Experimentally, NbN (phase not stated) has a formation enthalpy of -56.2 kcal/mol (298 K). With PET-OMat-S (machine-learned potential), we obtain for δ′-NbN a formation energy of -1.07 eV/atom.

With vdW-DF-C09, we obtain for TaSnSe4 (P2/m, monoclinic) a mean atomic volume of 24.9 Å³ per atom.